First-principles data

ScTe₂Sb₃Se(112̄0) (R3m, #160), t_film = 4.2 Å
functional: DFT-PBE
theoretical band gap: 0.0 eV

Ge2AsP, sheet
functional: DFT-r2SCAN
theoretical band gap: 1.8 eV

Y₃ScO₆ (R3, #146)
functional: DFT-PBEsol
theoretical band gap: 4.5 eV

NbWO₄, (100)-oriented film, ~10 Å thick ({110} of the parent tetragonal lattice), outermost O replaced by Se
functional: DFT-r2SCAN
theoretical band gap: 0.0 eV

GeSiO4 (C2), (001) surface, 12.7 Å film
functional: HSE06@PBE
theoretical band gap: 5.0 eV

W₂SSe₃ (C2/m, #12), ultrathin sheet, number of layers: 1
functional: HSE06@PBE
theoretical band gap: 2.1 eV

ZrS₂(100) (Pca2₁, #29), t_film = 6.4 Å
functional: DFT-r2SCAN
theoretical band gap: 1.5 eV
measured: ZrS2 (P-3m1): band gap 1.68 eV (n-type)

MgZnSe₂(112̄0) (R3m, #160), t_film = 6.1 Å
functional: HSE06@PBE
theoretical band gap: 3.2 eV

In₃GaSe₄ (P2₁/m, #11), ultrathin sheet, 2-layer
functional: HSE06@PBE
theoretical band gap: 1.8 eV

InSb₃Te₆ (Pm, #6)
functional: PBE+D3(BJ)
theoretical band gap: 0.0 eV

BaCdSbF (P4/nmm, #129)
functional: HSE06@PBE
theoretical band gap: 0.8 eV

La2YH6F3 (R-3m)
functional: DFT-HSE06
theoretical band gap: 3.0 eV